{"formula": "GaP", "case": "Te–Si complex (Te_P–Si_Ga), charge +1, spin 1/2, about C3v symmetry, nucleus: Te with 3 Ga at 2.64 Å and 1 Si at 2.87 Å, part of the defect, 2.87 Å from the atom with the most spin", "xc": "PBEsol on HSE06 geometries", "remark": "this charge is never the stable one; the isotropic part lacks core polarization; in a test radical the isotropic part was over 25% off the all-electron value", "isotropic ¹²⁵Te hyperfine coupling a [MHz]": -1126, "anisotropic ¹²⁵Te hyperfine constant b (A∥ = a + 2b) [MHz]": -20.9}